Q: What does r2SCAN+rVV10 give for the reaction Ti(NMe2)3* → Ti(NMe2)2* + NMe2* (further dissociation; following Ti(NMe2)4 → Ti(NMe2)3* + NMe2*; the grafted Ti is bonded to three O of the surface) on bare TiO2 anatase (101) (simulation box cross-sectional area: 1.16 nm2)?
A: The N-Ti distance at the transition state (a bond that the reaction forms) is 2.03 Å and the Ti-N distance at the transition state (a bond that the reaction breaks) is 3.03 Å.